Calculated properties

Compound; Symmetry; System; Functional; Result
distorted infinite-layer CaFeO2; -; -; r²SCAN+U and HSE06; "elastic constant (C11) 300 GPa; elastic constant (C12) 79.4 GPa; elastic constant (C13) 72.4 GPa; elastic constant (C33) 106 GPa; elastic constant (C44) 28.1 GPa; elastic constant (C66) 60.5 GPa"
Zn2SnGeP4; I-4; at 600 K; r2SCAN; "lattice thermal conductivity within one 100 nm grain (a) 6.1 W/(m K); lattice thermal conductivity within one 100 nm grain (b) 6.1 W/(m K); lattice thermal conductivity within one 100 nm grain (c) 5.6 W/(m K)"